Computed values

We ran DFT-PBEsol on Zn3HgS3Se [Amm2] and found that its formation energy is -0.63 eV/atom.
We ran DFT-r2SCAN on rhombohedral BaSrZr2O6 [#160] and found that its formation energy is -3.62 eV/atom.
When hexagonal Cr2ZnN [#194] is calculated with PET-OMat-S (machine-learned potential) (remark: doubtful: it relaxed to a cell whose proportions differ from the given one's by over 8%), the formation energy is -0.24 eV/atom.
We ran DFT-PBEsol on Ca2HgO2Br2 [C2/m] and found that its formation energy is -2.02 eV/atom.
When hexagonal RbPbBi [#186] is calculated with SevenNet-0 (machine-learned potential), the formation energy is -0.27 eV/atom.
When trigonal Rb3ClBr2 [#164] is calculated with r2SCAN-L, the formation energy is -2.05 eV/atom.
When rhombohedral In4Al2P3Sb2As [#146] is calculated with PET-OMat-S+D3(BJ) (machine-learned potential), the formation energy is -0.13 eV/atom.
We ran vdW-DF-cx on tetragonal SrPb2SnTe4 [#123] (remark: doubtful: it includes the strain energy of another functional's geometry) and found that its formation energy is -0.75 eV/atom.